* tetragonal ordered Ga₀.₆In₀.₄Bi (I4̄m2, no. 119), (100)-plane biaxial strain: +2.4%, cell clamped out of plane: r²SCAN density of states within about 0.2 eV of the Fermi level 0.098 states/eV per atom, energy relative to the unstrained cell 10.85 meV/atom, mean in-plane stress, positive in tension 1.980 GPa
* cubic VNi₂Ga (Fm3̄m, no. 225): PET-OMAD-S (machine-learned potential) lowest optical phonon at the zone centre (negative if imaginary) 135.0 cm⁻¹
* tetragonal perovskite BaTiO₃, -2.4% (110) biaxial strain: GGA-PBEsol lowest optical phonon at the zone centre (negative if imaginary) -117.5 cm⁻¹, mean electronic relative permittivity 6.531, long-wavelength refractive index (mean over directions) 2.556 [expt.: unstrained BaTiO3 (P4mm): electronic permittivity 5.76 (square of refractive index), refractive index 2.4 (average index)]
* trigonal Ba₂SrIn₂ (P3̄m1, no. 164): HISS+SOC volume 43.4 Å³ per atom
* monoclinic Ti₃Zn₆Si₂Ge (C2/m, no. 12): HSE06 volume 14.4 Å³ per atom
* tetragonal LaYIr₂B₂N₂ (P4mm, no. 99): r²SCAN resistivity from phonons at 300 K (in the basal plane) 34.33 μΩ cm, resistivity from phonons at 300 K (along c) 38.71 μΩ cm, electron-phonon coupling constant λ 0.414, electrons' mean free path at 300 K 10.89 nm
* Ti3In (I4/mmm), +1% uniaxial strain along [001]: MACE-MPA-0 (machine-learned potential) lowest optical phonon at the zone centre (negative if imaginary) 123.1 cm⁻¹
* orthorhombic OsTeSe (Pmn2₁, no. 31), fixed FeTeSe cell: HSE06 calculated smallest direct gap 1.619 eV
* orthorhombic FePt₅ (Cmmm, no. 65): HSE06 volume 14.9 Å³ per atom
* monoclinic ZrSSe (P2₁/m, no. 11), -1.5% (100) biaxial strain: DD-r²SCANH calculated band gap 1.22 eV [expt.: ZrSSe (P-3m1): band gap 1.46 eV (single crystal, n-type, approximate)]
* monoclinic Sb₄Te₄SeS (P2/m, no. 10): rVV10 lowest optical phonon at the zone centre (negative if imaginary) 40.46 cm⁻¹
* NaSr2O6I (Fm-3m): HSE06 density 5.231 g/cm³, mean distance to the nearest neighbour 2.095 Å, lattice constant a 8.117 Å, mean distance from Sr to its 12 nearest neighbours 2.875 Å
* trigonal SnTiS₂Se₂ (P3m1, no. 156): HISS calculated smallest direct gap 1.234 eV
* cubic Mn₂FeIn (F4̄3m, no. 216): HSE06 (remark: not the ground state; doubtful) shear modulus (Hill average) 35.78 GPa, Young's modulus (Hill average) 92.82 GPa, elastic constant C11 88.21 GPa, elastic constant C12 70.13 GPa, elastic constant C44 80.99 GPa, Poisson's ratio (Hill average) 0.297
* orthorhombic InGa₂AlAs₄ (Pmm2, no. 25), (001)-plane biaxial strain: +1.6%, cell clamped out of plane: r²SCAN+D3(BJ) energy relative to the unstrained cell 5.897 meV/atom, mean in-plane stress, positive in tension 2.399 GPa
* Pt4SiP (R-3m): PET-OMat-S (machine-learned potential) (remark: without LO-TO splitting) top optical phonon 336 cm⁻¹
* tetragonal Rb₄TlBr₅ (I4, no. 79): LDA volume 36.8 Å³ per atom
* TiWMo2Si8 (Pmmm): LDA (remark: doubtful: it includes the strain energy of another functional's geometry) energy of formation -0.53 eV per atom
* monoclinic Ca₂As₂O₇ (C2/m, no. 12), fixed Ca₂Ta₂O₇ cell: mBEEF calculated smallest direct gap 3.659 eV
* triclinic AuInTe₂ (P1, no. 1): HSE06 energy of formation -0.29 eV per atom
* orthorhombic MgCdZn₂Te₄ (Amm2, no. 38): GGA-PBEsol (remark: doubtful) mean electronic relative permittivity 8.086, long-wavelength refractive index (mean over directions) 2.844
* half-Heusler TaCoSn (F-43m): TASK hole mass (harmonic mean over directions) 1.134 m_e
* monoclinic Cu₂Ag₅ (C2/m, no. 12): HSE06 energy of formation 0.06 eV per atom
* Co2AlGe2 (P-3m1), +2% biaxial strain in the (0001) plane: GGA-PBEsol density of states within about 0.2 eV of the Fermi level 0.371 states/eV per atom, energy relative to the unstrained cell 8.336 meV/atom, mean in-plane stress, positive in tension 4.835 GPa